Simulation summary

Within HSE06 ΔSCF on r²SCAN geometries, a Zn atom (neighbours O at 1.93, 1.95 and 1.98 Å; H at 1.65 Å; nearest metal Zn at 2.77 Å; 1.65 Å from the defect) at interstitial H (charge -1; as H on metal; nearest metals Zn at 1.7 Å, In at 2.0 Å, Zn at 2.7 Å, In at 2.8 Å and Zn at 2.9 Å) in amorphous indium zinc oxide with an atomic In:Zn ratio of 1:2 (remark: not checked against measurements; a learned potential made the glass; usually not the lowest form at this charge; includes a lasting rearrangement of the glass; without the cell's charged background, about 0.2 eV higher per unit of positive charge) is found to have a Zn 2p core-level shift (CLS) from the mean Zn binding energy in the pristine film of -0.03 eV.
A Zn atom (neighbours O at 2.03, 2.06, 2.19 and 2.50 Å; H at 1.57 Å; nearest metal Zn at 2.72 Å; 1.57 Å from the defect) at interstitial H (charge -1; as H on metal; nearest metals Zn at 1.6 Å, Ga at 2.9 Å, In at 3.0 Å, Zn at 3.0 Å and In at 3.5 Å) in amorphous indium gallium zinc oxide with an atomic ratio of In:Ga:Zn = 2:1:2 was studied in HSE06 ΔSCF on r²SCAN geometries (remark: not checked against measurements; a learned potential made the glass; usually not the lowest form at this charge; without the cell's charged background, about 0.2 eV higher per unit of positive charge), where its Zn 2p core-level shift (CLS) from the mean Zn binding energy in the pristine film equals 0.12 eV.
A Zn atom (with a share of the trapped electrons; neighbours O at 2.00, 2.11 and 2.12 Å; nearest metal Zn at 2.53 Å; 1.54 Å from the defect) at an O vacancy with one H 3.5 Å away (charge -1; as H on metal; the missing O was bonded to 3 In and 1 Zn; the metals nearest to the vacant site are Zn at 1.5 Å, Zn at 1.7 Å, Zn at 1.8 Å, Zn at 2.4 Å and Zn at 3.2 Å) in InGaZnO4 with an amorphous structure was studied in HSE06 ΔSCF on r²SCAN geometries (remark: not checked against measurements; a learned potential made the glass; metals trap two of the electrons, and in HSE06 such forms are almost never as stable as charge +1; includes a lasting rearrangement of the glass; without the cell's charged background, about 0.2 eV higher per unit of positive charge), where its Zn 2p core-level shift (CLS) from the mean Zn binding energy in the pristine film equals 0.26 eV.
A Zn atom (with a share of the trapped electrons; neighbours O at 1.96 and 1.98 Å; H at 2.00 Å; nearest metal Ga at 2.47 Å; 1.53 Å from the defect) at an O vacancy holding one H (charge -1; as H on metal; the missing O was bonded to 1 In, 1 Ga and 1 Zn; nearest metals Zn at 1.5 Å, Ga at 1.8 Å, In at 2.0 Å, Ga at 2.7 Å and Zn at 3.5 Å) in amorphous In-Ga-Zn oxide (In:Ga:Zn = 2:1:1) was studied in HSE06 ΔSCF on r²SCAN geometries (remark: not checked against measurements; a learned potential made the glass; the structure isn't a minimum in HSE06; it may ionize in a larger cell; metals trap two of the electrons, and in HSE06 such forms are almost never as stable as charge +1; without the cell's charged background, about 0.2 eV higher per unit of positive charge), where its Zn 2p core-level shift (CLS) from the mean Zn binding energy in the pristine film equals 0.32 eV.
Within HSE06 ΔSCF, a Zn atom (bonded to 4 O at 1.96 to 2.07 Å; 2.4 Å from the defect's centre; 6.9 Å into the amorphous InGaZnO4 from the interface) at an O vacancy with added F (charge +1; 6.0 Å into the amorphous InGaZnO4 from the interface) in a stack of a-Al2O3 on a-InGaZnO4 (remark: atoms' shifts narrowly missed their lab check; one small model of the interface; includes a wider rearrangement of the stack) is found to have a Zn 2p core-level shift (CLS) referenced to the same atom in the defect-free cell of 0.24 eV.
Within HSE06 ΔSCF on r²SCAN geometries, a Zn atom (with a share of the trapped electrons; neighbours O at 1.92, 2.01 and 2.16 Å; nearest metal Zn at 2.43 Å; 1.52 Å from the defect) at an O vacancy (charge 0; the missing O was bonded to 1 Ga and 3 Zn; nearest metals Zn at 1.5 Å, Ga at 2.2 Å, Zn at 2.4 Å, Zn at 2.6 Å and Ga at 3.1 Å) in amorphous indium gallium zinc oxide with an atomic ratio of In:Ga:Zn = 1:3:6 (remark: not checked against measurements; a learned potential made the glass; it may ionize in a larger cell) is found to have a Zn 2p core-level shift (CLS) from the mean Zn binding energy in the pristine film of -0.72 eV.
A Zn atom (with a share of the trapped electrons; neighbours O at 1.93, 2.00 and 2.20 Å; nearest metal In at 2.53 Å; 2.84 Å from the defect) at an O vacancy holding one H (charge -1; as H on metal; the missing O was bonded to 2 In and 2 Zn; nearest metals Zn at 2.1 Å, In at 2.2 Å, In at 2.3 Å, Zn at 2.8 Å and Zn at 3.0 Å) in amorphous indium zinc oxide with an atomic In:Zn ratio of 1:3 was studied in LAK ΔSCF on r²SCAN geometries (remark: not checked against measurements; a learned potential made the glass; it may ionize in a larger cell; metals trap two of the electrons, and in HSE06 such forms are almost never as stable as charge +1; without the cell's charged background, about 0.2 eV higher per unit of positive charge), where its Zn 2p core-level shift (CLS) from the mean Zn binding energy in the pristine film equals 0.16 eV.
A Zn atom (neighbours O at 1.95, 1.97, 2.01 and 2.02 Å; nearest metal Zn at 3.01 Å; 2.14 Å from the defect) at an O vacancy (charge +2; the missing O was bonded to 1 In and 2 Zn; nearest metals Zn at 2.0 Å, Zn at 2.1 Å, In at 2.3 Å, Zn at 3.2 Å and In at 3.6 Å) in amorphous In-Zn oxide (In:Zn = 5:1) was studied in HSE06 ΔSCF on r²SCAN geometries (remark: not checked against measurements; a learned potential made the glass; without the cell's charged background, about 0.2 eV higher per unit of positive charge), where its Zn 2p core-level shift (CLS) from the mean Zn binding energy in the pristine film equals 0.57 eV.